bare Mo(110), band of the up-and-down vibration of H bonded to three Mo (mixed with the in-plane vibration of H bonded to three Mo; one mode per cell) at the reacting site before the step NMe2* + H* → HNMe2 (earlier: HNMe2 dissociates at a bond to H), 1.1 nm² cell by rev-vdW-DF2 (remark: not checked against measurements) → surface-normal component of the infrared intensity per cell 0.7 km/mol
amorphous InGaZnO4 with 6.9 OH/nm², band of the bend of OH bonded to Ga (the higher in wavenumber of 2 such; one mode per cell) at the reacting site before the step O-H* + MoO2Cl2 → O-MoO2Cl* + HCl, in-plane cell area of 1.2 nm² by DFT-PBEsol (remark: not checked against measurements; one small patch, and a learned potential made the glass) → surface-normal component of the infrared intensity per cell 20 km/mol
otherwise H-covered Si(110), band of the Si-H stretch of SiH bonded to two Cl and Ge (one mode per cell) at the reacting site after the step SiHCl3(g) → SiHCl2* + Cl* (at two bonded surface atoms (bare Ge and bare Ge)), 1.3 nm² cell by rev-vdW-DF2 (remark: not checked against measurements; the product may have lower forms) → surface-normal component of the infrared intensity per cell 0.0 km/mol
α-cristobalite SiO2(101) slab bearing 4.9 single silanols (≡Si-OH) per square nanometer of surface, band of the antisymmetric deformation of CH3 bonded to Hf (2 modes per cell) at the reacting site after the step O-H* + Hf(MeCp)2Me(OMe) → O-Hf(MeCp)2Me* + MeOH, in-plane cell area of 1.6 nm² by r2SCAN+rVV10 (remark: not checked against measurements; the product may have lower forms) → surface-normal component of the infrared intensity per cell 2.5 km/mol
clean (0001) surface of ruthenium, band of the symmetric C-H stretch of CH3 bonded to three Ru (3 modes per cell) at the reacting site after the step AlMe2* → AlMe* + Me* (earlier: AlMe3 monomer dissociates at its bond to Me), in-plane cell area of 1.0 nm² by r2SCAN+rVV10 (remark: not checked against measurements; one Me had left the Al atom beforehand, which the equation doesn't show; the product may have lower forms) → surface-normal component of the infrared intensity per cell 1.5 km/mol
Si0.25Ge0.75(001) slab with 2×1 reconstruction and H passivation of the remaining surface sites, band of the rock of BH2 bonded to two Si (mixed with the twist of BH2 bonded to two Si; one mode per cell) at the reacting site after the step B2H6(g) → BH3* + BH3(g) (at the two atoms of one dimer (bare Si and bare Si)), in-plane cell area of 2.5 nm² by r2SCAN+rVV10 (remark: not checked against measurements; the product may have lower forms) → surface-normal component of the infrared intensity per cell 0.0 km/mol
clean (-111) surface of HfO2 in the monoclinic phase, band of the Hf-O stretch of O bonded to Hf and Mo (mixed with the Mo-Cl stretch of Cl bonded to Mo; one mode per cell) at the reacting site after the step MoCl5 → MoCl4* + Cl*, in-plane cell area of 1.3 nm² by DFT-PBEsol (remark: not checked against measurements; the product may have lower forms) → surface-normal component of the infrared intensity per cell 2.5 km/mol
clean (111) surface of iridium, band of the scissor of CH2 bonded to C and Ir (one mode per cell) at the reacting site after the step ZnEt2 → ZnEt* + Et*, in-plane cell area of 1.0 nm² by r2SCAN+rVV10 (remark: not checked against measurements; noisy force constants; the product may have lower forms) → surface-normal component of the infrared intensity per cell 0.1 km/mol
β-Si3N4(0001) with 6.0 NH2 and 6.0 NH per nm², band of the rock of NH2 bonded to N (mixed with the bend of NH bonded to Mo and N; wag of NH2 bonded to two Si; one mode per cell) at the reacting site after the step N-MoF5* + N2H4 → N-MoF4(NHNH2)* + HF (earlier: MoF6 binds at N-H and loses F as HF; one surface proton had also moved), 1.5 nm² cell by DFT-PBEsol (remark: not checked against measurements; the product may have lower forms; rough, from few k-points) → in-plane IR intensity per cell (x + y) 2.4 km/mol
AlN(10-10), with one NH2 on each top Al and one H on each top N, band of the Al-N stretch of NH2 bonded to Al (mixed with the rock of NH2 bonded to Al; motion of the slab's own bonds; 4 modes per cell) at the reacting site before the step N-H* + Hf(NEtMe)4 → N-Hf(NEtMe)3* + HNEtMe, 0.9 nm² cell by r2SCAN+rVV10 (remark: not checked against measurements) → surface-normal component of the infrared intensity per cell 67 km/mol
clean (111) surface of rhodium, band of the Co-C stretch of C bonded to Co, O and three Rh (mixed with the skeletal bend at Rh bonded to C, O and 9 Rh; the lower in wavenumber of 2 such; one mode per cell) at the reacting site after the step CoCp(CO)2 → Co(C5H5)(CO)* + CO*, in-plane cell area of 1.0 nm² by rev-vdW-DF2 (remark: not checked against measurements; the product may have lower forms) → surface-normal component of the infrared intensity per cell 2.9 km/mol
Si0.5Ge0.5(100), with OH on each dimer's Si and H on its Ge, on alternate sides of the row, band of the bend of GeH bonded to Ge and two Si (the higher in wavenumber of 2 such; one mode per cell) at the reacting site after the step O-H* + MoO2Cl2 → O-MoO2Cl* + HCl, 1.2 nm² cell by rev-vdW-DF2 (remark: not checked against measurements; one random arrangement of the alloy; the product may have lower forms) → surface-normal component of the infrared intensity per cell 0.5 km/mol
bare Ag(111), band of the umbrella of CH3 bonded to Si (3 modes per cell) at the reacting site after the step SiMe3(NMe2) → SiMe3* + NMe2*, 1.2 nm² cell by r2SCAN+rVV10 (remark: not checked against measurements; the product may have lower forms) → surface-normal component of the infrared intensity per cell 1.1 km/mol
bare Ge(001)-2×1, band of the scissor of PH2 bonded to Ge (one mode per cell) at the reacting site after the step PH3(g) → PH2* + H* (at the two atoms of one dimer (bare Ge and bare Ge)), in-plane cell area of 2.6 nm² by DFT-PBEsol (remark: not checked against measurements; the product may have lower forms) → surface-normal component of the infrared intensity per cell 1.1 km/mol
hydroxylated α-Al2O3(0001) surface with 15.3 bridging OH groups per nm², band of the Al-O stretch of OH bonded to two Al and Hf (one mode per cell) at the reacting site before the step O-HfCl3* + H2O → O-HfCl2(OH)* + HCl (earlier: HfCl4 binds at O-H and loses Cl as HCl), in-plane cell area of 1.4 nm² by r2SCAN+rVV10 (remark: not checked against measurements; less sure, as it couples to atoms that were held) → surface-normal component of the infrared intensity per cell 12 km/mol